First-principles data

Compound; Symmetry; Theory; Heat of formation [eV atom⁻¹]; measured
Y2WO6; No. 13; r2SCAN meta-GGA; -3.3; formation enthalpy -2929 kJ/mol
NaAgNi2V2O8; No. 2; r2SCAN+rVV10; -1.9; -
Ti10Hg2PbB16; No. 156; DFT (PBEsol); -0.9; -
Ta6Au2C3; No. 166; r2SCAN meta-GGA; -0.5; -